Calculated properties

Q: What does r²SCAN give for a Ga atom (neighbours O at 1.79, 1.83, 1.83 and 1.89 Å; nearest metal Ga at 3.08 Å; 3.79 Å from the defect) at interstitial H (charge +1; as a hydroxyl; nearest metals Ga at 2.4 Å, Zn at 2.5 Å, In at 2.7 Å, Ga at 2.8 Å and In at 3.1 Å) in InGaZnO$_4$ in the amorphous state (remark: not checked against measurements; a learned potential made the glass; without the cell's charged background, about 0.2 eV higher per unit of positive charge; with the core hole its sign may differ)?
A: The initial-state Ga 1s binding energy relative to the average for gallium in the defect-free film is 0.21 eV and the defect-induced initial-state shift in the Ga 1s binding energy of the same atom is 0.47 eV.